Relaxed structures from a DFT study of an ordered alloy with N on 1 of 16 Si sites in Si (Fd-3m); neutral Si15N cell of symmetry R3m, in shear on (111) along [11-2]

They can include metastable forms, forms that only their symmetry keeps from distorting, and reference structures, such as a clean host or a free molecule. Many lattices were held, and may come from another functional.

The crystal with its guest (Si15N), relaxed in r2SCAN with the lattice free:
{"group": "F-43m", "cell": {"a": 10.622}, "sites": [["N", "4c", 0.25, 0.25, 0.25], ["Si", "4d", 0.25, 0.25, 0.75], ["Si", "16e", 0.1244, 0.1244, 0.6244], ["Si", "16e", 0.1368, 0.1368, 0.1368], ["Si", "24f", 0, 0, 0.2491]]}

The crystal with its guest (Si15N), relaxed in r2SCAN with its shear strain held at 1.4% and its other strains free:
{"group": "Cm", "cell": {"a": 12.914, "b": 7.477, "c": 7.702, "beta": 124.78}, "sites": [["N", "2a", 0.0184, 0, 0.0569], ["Si", "2a", 0.0034, 0.5, 0.0071], ["Si", "2a", 0.0034, 0, 0.4899], ["Si", "2a", 0.3516, 0.5, 0.553], ["Si", "2a", 0.3764, 0, 0.1285], ["Si", "2a", 0.3802, 0, 0.6368], ["Si", "2a", 0.3971, 0.5, 0.1195], ["Si", "2a", 0.4999, 0, 0.4997], ["Si", "4b", 0.1109, 0.2135, 0.1197], ["Si", "4b", 0.1288, 0.2513, 0.6365], ["Si", "4b", 0.2439, 0.2404, 0.4914], ["Si", "4b", 0.2513, 0.2514, 0.0067]]}

The crystal with its guest (Si15N), relaxed in r2SCAN with its shear strain held at 3.5% and its other strains free:
{"group": "Cm", "cell": {"a": 12.882, "b": 7.494, "c": 7.773, "beta": 125.51}, "sites": [["N", "2a", 0.0175, 0, 0.0572], ["Si", "2a", 0.0032, 0, 0.4882], ["Si", "2a", 0.0034, 0.5, 0.0075], ["Si", "2a", 0.3524, 0.5, 0.5529], ["Si", "2a", 0.3767, 0, 0.1286], ["Si", "2a", 0.381, 0, 0.6373], ["Si", "2a", 0.3967, 0.5, 0.1193], ["Si", "2a", 0.4998, 0, 0.4997], ["Si", "4b", 0.1105, 0.2134, 0.1198], ["Si", "4b", 0.1293, 0.2511, 0.6364], ["Si", "4b", 0.2442, 0.2408, 0.4922], ["Si", "4b", 0.2506, 0.251, 0.0064]]}

The crystal with its guest (Si15N), relaxed in r2SCAN with its shear strain held at 7% and its other strains free:
{"group": "Cm", "cell": {"a": 12.818, "b": 7.521, "c": 7.893, "beta": 126.68}, "sites": [["N", "2a", 0.4837, 0.5, 0.9422], ["Si", "2a", 0.0002, 0.5, 0.5004], ["Si", "2a", 0.104, 0, 0.881], ["Si", "2a", 0.1175, 0.5, 0.3616], ["Si", "2a", 0.1227, 0.5, 0.871], ["Si", "2a", 0.1466, 0, 0.4479], ["Si", "2a", 0.4965, 0, 0.9919], ["Si", "2a", 0.4973, 0.5, 0.5149], ["Si", "4b", 0.2505, 0.2496, 0.9943], ["Si", "4b", 0.2554, 0.2587, 0.5068], ["Si", "4b", 0.3698, 0.2492, 0.3636], ["Si", "4b", 0.39, 0.287, 0.8799]]}

The crystal with its guest (Si15N), relaxed in r2SCAN with its shear strain held at 10.5% and its other strains free:
{"group": "Cm", "cell": {"a": 12.743, "b": 7.552, "c": 8.014, "beta": 127.8}, "sites": [["N", "2a", 0.0152, 0, 0.059], ["Si", "2a", 0.002, 0, 0.4819], ["Si", "2a", 0.0041, 0.5, 0.0092], ["Si", "2a", 0.3536, 0.5, 0.5495], ["Si", "2a", 0.3782, 0, 0.1297], ["Si", "2a", 0.3843, 0, 0.6401], ["Si", "2a", 0.3952, 0.5, 0.1185], ["Si", "2a", 0.4998, 0, 0.4996], ["Si", "4b", 0.1094, 0.2122, 0.1205], ["Si", "4b", 0.1311, 0.2503, 0.6366], ["Si", "4b", 0.2451, 0.2416, 0.4942], ["Si", "4b", 0.2482, 0.2496, 0.0048]]}

The crystal with its guest (Si15N), relaxed in r2SCAN with its shear strain held at 14% and its other strains free:
{"group": "Cm", "cell": {"a": 12.657, "b": 7.589, "c": 8.132, "beta": 128.88}, "sites": [["N", "2a", 0.014, 0, 0.0598], ["Si", "2a", 0.0001, 0.5, 0.4999], ["Si", "2a", 0.0011, 0, 0.4782], ["Si", "2a", 0.0055, 0.5, 0.0113], ["Si", "2a", 0.3525, 0.5, 0.5449], ["Si", "2a", 0.3794, 0, 0.1309], ["Si", "2a", 0.3868, 0, 0.6429], ["Si", "2a", 0.394, 0.5, 0.1175], ["Si", "4b", 0.1087, 0.2109, 0.121], ["Si", "4b", 0.132, 0.2497, 0.637], ["Si", "4b", 0.2457, 0.2415, 0.4955], ["Si", "4b", 0.2468, 0.2486, 0.0039]]}

The crystal with its guest (Si15N), relaxed in r2SCAN with its shear strain held at 17.5% and its other strains free:
{"group": "Cm", "cell": {"a": 12.356, "b": 7.772, "c": 8.142, "beta": 129.93}, "sites": [["N", "2a", 0.4998, 0.5, 0.9569], ["Si", "2a", 0.0113, 0, 0.5361], ["Si", "2a", 0.0882, 0.5, 0.3224], ["Si", "2a", 0.1068, 0.5, 0.8522], ["Si", "2a", 0.1169, 0, 0.8939], ["Si", "2a", 0.21, 0, 0.5671], ["Si", "2a", 0.4549, 0, 0.9353], ["Si", "2a", 0.4881, 0, 0.4857], ["Si", "4b", 0.2455, 0.2716, 0.4911], ["Si", "4b", 0.2536, 0.2617, 0.9962], ["Si", "4b", 0.3694, 0.2595, 0.3636], ["Si", "4b", 0.3934, 0.3083, 0.8744]]}

The crystal with its guest (Si15N), relaxed in r2SCAN with its shear strain held at 12.25% and its other strains free:
{"group": "Cm", "cell": {"a": 12.701, "b": 7.571, "c": 8.073, "beta": 128.35}, "sites": [["N", "2a", 0.0145, 0, 0.0593], ["Si", "2a", 0, 0.5, 0.4998], ["Si", "2a", 0.0016, 0, 0.4801], ["Si", "2a", 0.0048, 0.5, 0.0103], ["Si", "2a", 0.353, 0.5, 0.5472], ["Si", "2a", 0.3788, 0, 0.1303], ["Si", "2a", 0.3855, 0, 0.6415], ["Si", "2a", 0.3946, 0.5, 0.118], ["Si", "4b", 0.1091, 0.2116, 0.1207], ["Si", "4b", 0.1315, 0.25, 0.6368], ["Si", "4b", 0.2454, 0.2415, 0.4949], ["Si", "4b", 0.2476, 0.2491, 0.0044]]}

The crystal with its guest (Si15N), relaxed in r2SCAN with its shear strain held at 15.75% and its other strains free:
{"group": "Cm", "cell": {"a": 12.608, "b": 7.61, "c": 8.189, "beta": 129.41}, "sites": [["N", "2a", 0.4872, 0.5, 0.9407], ["Si", "2a", 0.107, 0, 0.8836], ["Si", "2a", 0.1113, 0.5, 0.3548], ["Si", "2a", 0.1196, 0.5, 0.8681], ["Si", "2a", 0.1489, 0, 0.4588], ["Si", "2a", 0.4929, 0, 0.9866], ["Si", "2a", 0.4995, 0, 0.4997], ["Si", "2a", 0.4996, 0.5, 0.524], ["Si", "4b", 0.2538, 0.259, 0.5038], ["Si", "4b", 0.2539, 0.2522, 0.9967], ["Si", "4b", 0.3676, 0.2509, 0.3628], ["Si", "4b", 0.3916, 0.29, 0.8787]]}

The crystal with its guest (Si15N), relaxed in r2SCAN with its shear strain held at 16.19% and its other strains free:
{"group": "Cm", "cell": {"a": 12.594, "b": 7.616, "c": 8.202, "beta": 129.54}, "sites": [["N", "2a", 0.0124, 0, 0.059], ["Si", "2a", 0.0007, 0.5, 0.5005], ["Si", "2a", 0.0078, 0.5, 0.0144], ["Si", "2a", 0.3502, 0.5, 0.5393], ["Si", "2a", 0.3807, 0, 0.1323], ["Si", "2a", 0.3894, 0, 0.6462], ["Si", "2a", 0.3926, 0.5, 0.116], ["Si", "2a", 0.5, 0.5, 0.4752], ["Si", "4b", 0.1084, 0.2097, 0.1215], ["Si", "4b", 0.1325, 0.2489, 0.6373], ["Si", "4b", 0.2459, 0.2476, 0.0032], ["Si", "4b", 0.2463, 0.2406, 0.4965]]}

The crystal with its guest (Si15N), relaxed in r2SCAN with its shear strain held at 16.63% and its other strains free:
{"group": "Cm", "cell": {"a": 12.37, "b": 7.768, "c": 8.111, "beta": 129.65}, "sites": [["N", "2a", 0.001, 0, 0.0431], ["Si", "2a", 0.0117, 0.5, 0.5144], ["Si", "2a", 0.0452, 0.5, 0.0645], ["Si", "2a", 0.2897, 0.5, 0.4328], ["Si", "2a", 0.3836, 0.5, 0.1062], ["Si", "2a", 0.3932, 0, 0.1475], ["Si", "2a", 0.4109, 0, 0.6771], ["Si", "2a", 0.4883, 0.5, 0.4643], ["Si", "4b", 0.1072, 0.1917, 0.1259], ["Si", "4b", 0.1299, 0.2404, 0.6362], ["Si", "4b", 0.2471, 0.2385, 0.0043], ["Si", "4b", 0.254, 0.2282, 0.5086]]}

The crystal with its guest (Si15N), relaxed in r2SCAN with its shear strain held at 20.13% and its other strains free:
{"group": "Cm", "cell": {"a": 12.309, "b": 7.787, "c": 8.235, "beta": 130.76}, "sites": [["N", "2a", 0.4976, 0.5, 0.0424], ["Si", "2a", 0.0128, 0.5, 0.5151], ["Si", "2a", 0.0451, 0.5, 0.0652], ["Si", "2a", 0.2903, 0.5, 0.4333], ["Si", "2a", 0.381, 0.5, 0.1057], ["Si", "2a", 0.3941, 0, 0.1498], ["Si", "2a", 0.4144, 0, 0.6789], ["Si", "2a", 0.4895, 0.5, 0.4629], ["Si", "4b", 0.105, 0.1914, 0.1244], ["Si", "4b", 0.1326, 0.2406, 0.6374], ["Si", "4b", 0.2446, 0.2376, 0.0025], ["Si", "4b", 0.2554, 0.2287, 0.509]]}

The crystal with its guest (Si15N), relaxed in r2SCAN with its shear strain held at 23.63% and its other strains free:
{"group": "Cm", "cell": {"a": 12.243, "b": 7.804, "c": 8.36, "beta": 131.83}, "sites": [["N", "2a", 0.4946, 0.5, 0.042], ["Si", "2a", 0.0132, 0.5, 0.5149], ["Si", "2a", 0.0443, 0.5, 0.0654], ["Si", "2a", 0.2913, 0.5, 0.4341], ["Si", "2a", 0.3786, 0.5, 0.1052], ["Si", "2a", 0.3944, 0, 0.1516], ["Si", "2a", 0.4181, 0, 0.6812], ["Si", "2a", 0.4913, 0.5, 0.4619], ["Si", "4b", 0.1029, 0.1914, 0.1232], ["Si", "4b", 0.1356, 0.2412, 0.6389], ["Si", "4b", 0.2418, 0.2371, 0.0002], ["Si", "4b", 0.2569, 0.2294, 0.5095]]}

The crystal with its guest (Si15N), relaxed in r2SCAN with its shear strain held at 27.13% and its other strains free:
{"group": "Cm", "cell": {"a": 12.175, "b": 7.821, "c": 8.485, "beta": 132.89}, "sites": [["N", "2a", 0.4921, 0.5, 0.0421], ["Si", "2a", 0.0128, 0.5, 0.5137], ["Si", "2a", 0.0429, 0.5, 0.0651], ["Si", "2a", 0.2927, 0.5, 0.435], ["Si", "2a", 0.3765, 0.5, 0.105], ["Si", "2a", 0.3942, 0, 0.1527], ["Si", "2a", 0.4218, 0, 0.6839], ["Si", "2a", 0.4936, 0.5, 0.4615], ["Si", "4b", 0.101, 0.1915, 0.1223], ["Si", "4b", 0.1387, 0.2421, 0.6406], ["Si", "4b", 0.2386, 0.2369, 0.9974], ["Si", "4b", 0.2584, 0.2302, 0.5101]]}

The crystal with its guest (Si15N), relaxed in r2SCAN with its shear strain held at 30.63% and its other strains free:
{"group": "Cm", "cell": {"a": 12.109, "b": 7.837, "c": 8.609, "beta": 133.94}, "sites": [["N", "2a", 0.4904, 0.5, 0.0431], ["Si", "2a", 0.0113, 0.5, 0.5113], ["Si", "2a", 0.0411, 0.5, 0.065], ["Si", "2a", 0.2943, 0.5, 0.4363], ["Si", "2a", 0.3749, 0.5, 0.105], ["Si", "2a", 0.3933, 0, 0.1529], ["Si", "2a", 0.4259, 0, 0.6875], ["Si", "2a", 0.4962, 0.5, 0.4614], ["Si", "4b", 0.0995, 0.1919, 0.1217], ["Si", "4b", 0.1418, 0.2433, 0.6421], ["Si", "4b", 0.2349, 0.2372, 0.9939], ["Si", "4b", 0.2601, 0.2311, 0.511]]}

The crystal with its guest (Si15N), relaxed in r2SCAN with its shear strain held at 37.63% and its other strains free:
{"group": "Cm", "cell": {"a": 12.006, "b": 7.832, "c": 8.339, "beta": 132.4}, "sites": [["N", "2a", 0.0591, 0, 0.0505], ["Si", "2a", 0.0329, 0.5, 0.0698], ["Si", "2a", 0.1445, 0.5, 0.4431], ["Si", "2a", 0.2306, 0, 0.1015], ["Si", "2a", 0.2607, 0.5, 0.1433], ["Si", "2a", 0.2643, 0, 0.7106], ["Si", "2a", 0.4591, 0, 0.4569], ["Si", "2a", 0.4957, 0.5, 0.4973], ["Si", "4b", 0.0258, 0.1926, 0.1277], ["Si", "4b", 0.2505, 0.2307, 0.5201], ["Si", "4b", 0.2565, 0.2588, 0.9765], ["Si", "4b", 0.4937, 0.246, 0.6392]]}

The crystal with its guest (Si15N), relaxed in r2SCAN with its shear strain held at 34.13% and its other strains free:
{"group": "Cm", "cell": {"a": 12.052, "b": 7.838, "c": 8.529, "beta": 133.54}, "sites": [["N", "2a", 0.4442, 0.5, 0.9541], ["Si", "2a", 0.002, 0, 0.4945], ["Si", "2a", 0.0375, 0.5, 0.54], ["Si", "2a", 0.2377, 0.5, 0.3031], ["Si", "2a", 0.2397, 0, 0.8503], ["Si", "2a", 0.2691, 0.5, 0.896], ["Si", "2a", 0.3571, 0, 0.561], ["Si", "2a", 0.4722, 0, 0.9333], ["Si", "4b", 0.0025, 0.2554, 0.3584], ["Si", "4b", 0.2417, 0.2386, 0.013], ["Si", "4b", 0.2498, 0.269, 0.4857], ["Si", "4b", 0.4763, 0.3075, 0.8767]]}

The crystal with its guest (Si15N), relaxed in r2SCAN with the lattice free:
{"group": "R3m", "cell": {"a": 7.467, "c": 18.979}, "sites": [["N", "3a", 0, 0, 0.019], ["Si", "3a", 0, 0, 0.3762], ["Si", "3a", 0, 0, 0.4999], ["Si", "3a", 0, 0, 0.8511], ["Si", "9b", 0.1675, 0.3351, 0.2122], ["Si", "9b", 0.1678, 0.3356, 0.3356], ["Si", "9b", 0.1732, 0.3464, 0.8303], ["Si", "9b", 0.1909, 0.3818, 0.7066]]}

The crystal with its guest (Si15N), relaxed in PBEsol with the lattice free:
{"group": "R3m", "cell": {"a": 7.457, "c": 18.876}, "sites": [["N", "3a", 0, 0, 0.0154], ["Si", "3a", 0, 0, 0.3759], ["Si", "3a", 0, 0, 0.4998], ["Si", "3a", 0, 0, 0.8575], ["Si", "9b", 0.1671, 0.3341, 0.2123], ["Si", "9b", 0.1688, 0.3376, 0.336], ["Si", "9b", 0.1725, 0.345, 0.8299], ["Si", "9b", 0.1912, 0.3824, 0.7057]]}

The crystal with its guest (Si15N), relaxed in PBEsol with its shear strain held at 1.4% and its other strains free:
{"group": "Cm", "cell": {"a": 12.894, "b": 7.468, "c": 7.67, "beta": 124.88}, "sites": [["N", "2a", 0.0148, 0, 0.0461], ["Si", "2a", 0.0022, 0, 0.4886], ["Si", "2a", 0.0048, 0.5, 0.0081], ["Si", "2a", 0.3581, 0.5, 0.5724], ["Si", "2a", 0.3762, 0, 0.1279], ["Si", "2a", 0.3798, 0, 0.637], ["Si", "2a", 0.3965, 0.5, 0.117], ["Si", "2a", 0.4998, 0, 0.4995], ["Si", "4b", 0.1099, 0.2131, 0.1171], ["Si", "4b", 0.1291, 0.2505, 0.6367], ["Si", "4b", 0.2438, 0.2415, 0.49], ["Si", "4b", 0.2511, 0.2529, 0.0077]]}

The crystal with its guest (Si15N), relaxed in PBEsol with its shear strain held at 3.5% and its other strains free:
{"group": "Cm", "cell": {"a": 12.861, "b": 7.487, "c": 7.739, "beta": 125.62}, "sites": [["N", "2a", 0.4861, 0.5, 0.9536], ["Si", "2a", 0.0003, 0.5, 0.5005], ["Si", "2a", 0.1038, 0, 0.8832], ["Si", "2a", 0.1194, 0.5, 0.3626], ["Si", "2a", 0.1234, 0.5, 0.8721], ["Si", "2a", 0.141, 0, 0.4277], ["Si", "2a", 0.4952, 0, 0.9915], ["Si", "2a", 0.4981, 0.5, 0.5129], ["Si", "4b", 0.2495, 0.2475, 0.9925], ["Si", "4b", 0.256, 0.2581, 0.5093], ["Si", "4b", 0.3704, 0.2497, 0.3634], ["Si", "4b", 0.3904, 0.287, 0.8829]]}

The crystal with its guest (Si15N), relaxed in PBEsol with its shear strain held at 7% and its other strains free:
{"group": "Cm", "cell": {"a": 12.791, "b": 7.522, "c": 7.857, "beta": 126.78}, "sites": [["N", "2a", 0.0132, 0, 0.0487], ["Si", "2a", 0.0016, 0, 0.4841], ["Si", "2a", 0.0056, 0.5, 0.01], ["Si", "2a", 0.3585, 0.5, 0.5669], ["Si", "2a", 0.3773, 0, 0.1281], ["Si", "2a", 0.3824, 0, 0.639], ["Si", "2a", 0.3956, 0.5, 0.1166], ["Si", "2a", 0.4997, 0, 0.4994], ["Si", "4b", 0.109, 0.212, 0.1176], ["Si", "4b", 0.1304, 0.25, 0.6369], ["Si", "4b", 0.2442, 0.2419, 0.4918], ["Si", "4b", 0.2494, 0.2518, 0.0072]]}

The crystal with its guest (Si15N), relaxed in PBEsol with its shear strain held at 10.5% and its other strains free:
{"group": "Cm", "cell": {"a": 12.703, "b": 7.564, "c": 7.973, "beta": 127.88}, "sites": [["N", "2a", 0.0123, 0, 0.0506], ["Si", "2a", 0.0012, 0, 0.481], ["Si", "2a", 0.0074, 0.5, 0.0122], ["Si", "2a", 0.3569, 0.5, 0.5596], ["Si", "2a", 0.3784, 0, 0.1284], ["Si", "2a", 0.3847, 0, 0.6415], ["Si", "2a", 0.3949, 0.5, 0.1161], ["Si", "2a", 0.4997, 0, 0.4991], ["Si", "4b", 0.1083, 0.2106, 0.1182], ["Si", "4b", 0.1312, 0.2496, 0.6376], ["Si", "4b", 0.2445, 0.2416, 0.493], ["Si", "4b", 0.2483, 0.251, 0.0069]]}

The crystal with its guest (Si15N), relaxed in PBEsol with its shear strain held at 8.75% and its other strains free:
{"group": "Cm", "cell": {"a": 12.749, "b": 7.542, "c": 7.915, "beta": 127.33}, "sites": [["N", "2a", 0.0127, 0, 0.0497], ["Si", "2a", 0.0014, 0, 0.4826], ["Si", "2a", 0.0065, 0.5, 0.0112], ["Si", "2a", 0.3575, 0.5, 0.5628], ["Si", "2a", 0.3778, 0, 0.1281], ["Si", "2a", 0.3836, 0, 0.6402], ["Si", "2a", 0.3953, 0.5, 0.1164], ["Si", "2a", 0.4997, 0, 0.4992], ["Si", "4b", 0.1086, 0.2113, 0.1179], ["Si", "4b", 0.1308, 0.2499, 0.6373], ["Si", "4b", 0.2444, 0.2417, 0.4925], ["Si", "4b", 0.2489, 0.2515, 0.0072]]}

The crystal with its guest (Si15N), relaxed in PBEsol with its shear strain held at 11.81% and its other strains free:
{"group": "Cm", "cell": {"a": 12.666, "b": 7.584, "c": 8.015, "beta": 128.28}, "sites": [["N", "2a", 0.0115, 0, 0.0507], ["Si", "2a", 0.001, 0, 0.4793], ["Si", "2a", 0.0097, 0.5, 0.0154], ["Si", "2a", 0.3527, 0.5, 0.5494], ["Si", "2a", 0.3793, 0, 0.1289], ["Si", "2a", 0.3869, 0, 0.6445], ["Si", "2a", 0.3943, 0.5, 0.1154], ["Si", "2a", 0.5, 0, 0.4992], ["Si", "4b", 0.1081, 0.2094, 0.1189], ["Si", "4b", 0.1315, 0.2493, 0.6383], ["Si", "4b", 0.2448, 0.2402, 0.4941], ["Si", "4b", 0.248, 0.2503, 0.0073]]}

The crystal with its guest (Si15N), relaxed in PBEsol with its shear strain held at 11.37% and its other strains free:
{"group": "Cm", "cell": {"a": 12.676, "b": 7.581, "c": 8.001, "beta": 128.14}, "sites": [["N", "2a", 0.0118, 0, 0.0508], ["Si", "2a", 0.0012, 0, 0.4798], ["Si", "2a", 0.0097, 0.5, 0.0153], ["Si", "2a", 0.352, 0.5, 0.5481], ["Si", "2a", 0.3791, 0, 0.1287], ["Si", "2a", 0.3868, 0, 0.6443], ["Si", "2a", 0.3946, 0.5, 0.1156], ["Si", "2a", 0.4999, 0, 0.4991], ["Si", "4b", 0.1082, 0.2094, 0.119], ["Si", "4b", 0.1314, 0.2495, 0.6384], ["Si", "4b", 0.2447, 0.2401, 0.4942], ["Si", "4b", 0.2482, 0.2506, 0.0076]]}

The crystal with its guest (Si15N), relaxed in PBEsol with its shear strain held at 11.81% and its other strains free:
{"group": "Cm", "cell": {"a": 12.407, "b": 7.728, "c": 7.915, "beta": 128.05}, "sites": [["N", "2a", 0.0025, 0, 0.0387], ["Si", "2a", 0.01, 0.5, 0.5094], ["Si", "2a", 0.0473, 0.5, 0.0626], ["Si", "2a", 0.2875, 0.5, 0.4277], ["Si", "2a", 0.3865, 0.5, 0.1068], ["Si", "2a", 0.3913, 0, 0.14], ["Si", "2a", 0.4092, 0, 0.6766], ["Si", "2a", 0.4888, 0.5, 0.4689], ["Si", "4b", 0.1084, 0.1914, 0.1277], ["Si", "4b", 0.1277, 0.2409, 0.6381], ["Si", "4b", 0.2494, 0.2417, 0.0097], ["Si", "4b", 0.253, 0.2269, 0.5091]]}

The crystal with its guest (Si15N), relaxed in PBEsol with its shear strain held at 15.31% and its other strains free:
{"group": "Cm", "cell": {"a": 12.334, "b": 7.758, "c": 8.032, "beta": 129.18}, "sites": [["N", "2a", 0.0015, 0, 0.9627], ["Si", "2a", 0.0102, 0, 0.5332], ["Si", "2a", 0.0873, 0.5, 0.3218], ["Si", "2a", 0.1075, 0.5, 0.857], ["Si", "2a", 0.1166, 0, 0.8942], ["Si", "2a", 0.2119, 0, 0.5712], ["Si", "2a", 0.4525, 0, 0.9364], ["Si", "2a", 0.4881, 0, 0.4889], ["Si", "4b", 0.2456, 0.2729, 0.4908], ["Si", "4b", 0.2529, 0.2597, 0.9916], ["Si", "4b", 0.3696, 0.2592, 0.3609], ["Si", "4b", 0.394, 0.3091, 0.874]]}

The crystal with its guest (Si15N), relaxed in PBEsol with its shear strain held at 18.81% and its other strains free:
{"group": "Cm", "cell": {"a": 12.266, "b": 7.775, "c": 8.153, "beta": 130.29}, "sites": [["N", "2a", 0.4946, 0.5, 0.0357], ["Si", "2a", 0.0135, 0.5, 0.5123], ["Si", "2a", 0.0472, 0.5, 0.0646], ["Si", "2a", 0.2891, 0.5, 0.4306], ["Si", "2a", 0.38, 0.5, 0.1042], ["Si", "2a", 0.3932, 0, 0.1456], ["Si", "2a", 0.4173, 0, 0.6814], ["Si", "2a", 0.4909, 0.5, 0.4646], ["Si", "4b", 0.1036, 0.1907, 0.1245], ["Si", "4b", 0.1334, 0.2406, 0.6402], ["Si", "4b", 0.2441, 0.2391, 0.0061], ["Si", "4b", 0.256, 0.2271, 0.5097]]}

The crystal with its guest (Si15N), relaxed in PBEsol with its shear strain held at 22.31% and its other strains free:
{"group": "Cm", "cell": {"a": 12.196, "b": 7.791, "c": 8.273, "beta": 131.38}, "sites": [["N", "2a", 0.4909, 0.5, 0.0347], ["Si", "2a", 0.0144, 0.5, 0.5127], ["Si", "2a", 0.0463, 0.5, 0.065], ["Si", "2a", 0.2904, 0.5, 0.4323], ["Si", "2a", 0.3769, 0.5, 0.1028], ["Si", "2a", 0.3934, 0, 0.1477], ["Si", "2a", 0.422, 0, 0.6851], ["Si", "2a", 0.4927, 0.5, 0.4632], ["Si", "4b", 0.1013, 0.1905, 0.1231], ["Si", "4b", 0.1367, 0.241, 0.6417], ["Si", "4b", 0.2407, 0.2384, 0.0034], ["Si", "4b", 0.2578, 0.2273, 0.5101]]}

The crystal with its guest (Si15N), relaxed in PBEsol with its shear strain held at 25.81% and its other strains free:
{"group": "Cm", "cell": {"a": 12.127, "b": 7.805, "c": 8.392, "beta": 132.47}, "sites": [["N", "2a", 0.4876, 0.5, 0.034], ["Si", "2a", 0.0143, 0.5, 0.5123], ["Si", "2a", 0.0446, 0.5, 0.0648], ["Si", "2a", 0.2923, 0.5, 0.4338], ["Si", "2a", 0.3741, 0.5, 0.1017], ["Si", "2a", 0.3931, 0, 0.1489], ["Si", "2a", 0.4266, 0, 0.6892], ["Si", "2a", 0.4952, 0.5, 0.4625], ["Si", "4b", 0.0994, 0.1905, 0.1221], ["Si", "4b", 0.1402, 0.2419, 0.6435], ["Si", "4b", 0.2369, 0.238, 0.0001], ["Si", "4b", 0.2596, 0.2279, 0.5107]]}

The crystal with its guest (Si15N), relaxed in PBEsol with its shear strain held at 32.81% and its other strains free:
{"group": "Cm", "cell": {"a": 12.004, "b": 7.819, "c": 8.541, "beta": 134.05}, "sites": [["N", "2a", 0.0525, 0, 0.037], ["Si", "2a", 0.0281, 0.5, 0.068], ["Si", "2a", 0.1434, 0.5, 0.4403], ["Si", "2a", 0.2297, 0, 0.0984], ["Si", "2a", 0.2589, 0.5, 0.1445], ["Si", "2a", 0.264, 0, 0.7081], ["Si", "2a", 0.4611, 0, 0.4602], ["Si", "2a", 0.4955, 0.5, 0.5051], ["Si", "4b", 0.0253, 0.1915, 0.123], ["Si", "4b", 0.2486, 0.2273, 0.5163], ["Si", "4b", 0.2624, 0.26, 0.9861], ["Si", "4b", 0.497, 0.2442, 0.6439]]}

The crystal with its guest (Si15N), relaxed in PBEsol with its shear strain held at 29.31% and its other strains free:
{"group": "Cm", "cell": {"a": 12.059, "b": 7.816, "c": 8.51, "beta": 133.55}, "sites": [["N", "2a", 0.4853, 0.5, 0.0346], ["Si", "2a", 0.0126, 0.5, 0.5093], ["Si", "2a", 0.0425, 0.5, 0.0657], ["Si", "2a", 0.2944, 0.5, 0.4365], ["Si", "2a", 0.3713, 0.5, 0.1004], ["Si", "2a", 0.3901, 0, 0.1473], ["Si", "2a", 0.4343, 0, 0.6971], ["Si", "2a", 0.4975, 0.5, 0.4617], ["Si", "4b", 0.0982, 0.1908, 0.1222], ["Si", "4b", 0.1436, 0.243, 0.6442], ["Si", "4b", 0.2311, 0.2387, 0.9943], ["Si", "4b", 0.2631, 0.2278, 0.5129]]}

The crystal with its guest (Si15N), relaxed in RPBE with the lattice free:
{"group": "R3m", "cell": {"a": 7.546, "c": 19.197}, "sites": [["N", "3a", 0, 0, 0.0185], ["Si", "3a", 0, 0, 0.3761], ["Si", "3a", 0, 0, 0.4998], ["Si", "3a", 0, 0, 0.8496], ["Si", "9b", 0.1677, 0.3354, 0.2124], ["Si", "9b", 0.168, 0.336, 0.3359], ["Si", "9b", 0.1736, 0.3471, 0.8303], ["Si", "9b", 0.1909, 0.3818, 0.7068]]}

The crystal with its guest (Si15N), relaxed in RPBE with its shear strain held at 1.4% and its other strains free:
{"group": "Cm", "cell": {"a": 13.052, "b": 7.557, "c": 7.789, "beta": 124.75}, "sites": [["N", "2a", 0.0181, 0, 0.0558], ["Si", "2a", 0.0037, 0, 0.4898], ["Si", "2a", 0.0039, 0.5, 0.0079], ["Si", "2a", 0.35, 0.5, 0.5487], ["Si", "2a", 0.3764, 0, 0.1284], ["Si", "2a", 0.3806, 0, 0.6375], ["Si", "2a", 0.3973, 0.5, 0.1201], ["Si", "2a", 0.4998, 0, 0.4994], ["Si", "4b", 0.1111, 0.2135, 0.1204], ["Si", "4b", 0.1288, 0.2515, 0.6371], ["Si", "4b", 0.2437, 0.2399, 0.4914], ["Si", "4b", 0.2514, 0.2517, 0.0074]]}

The crystal with its guest (Si15N), relaxed in RPBE with its shear strain held at 3.5% and its other strains free:
{"group": "Cm", "cell": {"a": 13.017, "b": 7.576, "c": 7.86, "beta": 125.49}, "sites": [["N", "2a", 0.0173, 0, 0.056], ["Si", "2a", 0.0034, 0, 0.4881], ["Si", "2a", 0.0041, 0.5, 0.0085], ["Si", "2a", 0.3505, 0.5, 0.5481], ["Si", "2a", 0.3767, 0, 0.1285], ["Si", "2a", 0.3814, 0, 0.6381], ["Si", "2a", 0.397, 0.5, 0.1199], ["Si", "2a", 0.4997, 0, 0.4994], ["Si", "4b", 0.1109, 0.2134, 0.1205], ["Si", "4b", 0.1292, 0.2513, 0.6369], ["Si", "4b", 0.2439, 0.2402, 0.4922], ["Si", "4b", 0.2509, 0.2513, 0.0071]]}

The crystal with its guest (Si15N), relaxed in RPBE with its shear strain held at 7% and its other strains free:
{"group": "Cm", "cell": {"a": 12.951, "b": 7.606, "c": 7.981, "beta": 126.66}, "sites": [["N", "2a", 0.4839, 0.5, 0.9433], ["Si", "2a", 0.0004, 0.5, 0.5006], ["Si", "2a", 0.1035, 0, 0.8805], ["Si", "2a", 0.117, 0.5, 0.3605], ["Si", "2a", 0.1225, 0.5, 0.8712], ["Si", "2a", 0.1493, 0, 0.4538], ["Si", "2a", 0.4953, 0, 0.9904], ["Si", "2a", 0.4973, 0.5, 0.5151], ["Si", "4b", 0.2501, 0.2492, 0.9935], ["Si", "4b", 0.2557, 0.2595, 0.5067], ["Si", "4b", 0.37, 0.2491, 0.3631], ["Si", "4b", 0.3896, 0.2871, 0.8791]]}

The crystal with its guest (Si15N), relaxed in RPBE with its shear strain held at 10.5% and its other strains free:
{"group": "Cm", "cell": {"a": 12.868, "b": 7.642, "c": 8.1, "beta": 127.77}, "sites": [["N", "2a", 0.0151, 0, 0.0578], ["Si", "2a", 0.0017, 0, 0.4812], ["Si", "2a", 0.0066, 0.5, 0.0124], ["Si", "2a", 0.3481, 0.5, 0.5383], ["Si", "2a", 0.3787, 0, 0.1298], ["Si", "2a", 0.3857, 0, 0.6426], ["Si", "2a", 0.3957, 0.5, 0.1186], ["Si", "2a", 0.4998, 0, 0.4995], ["Si", "4b", 0.1099, 0.2117, 0.1218], ["Si", "4b", 0.1307, 0.2502, 0.6374], ["Si", "4b", 0.2448, 0.2401, 0.4948], ["Si", "4b", 0.2488, 0.2499, 0.006]]}
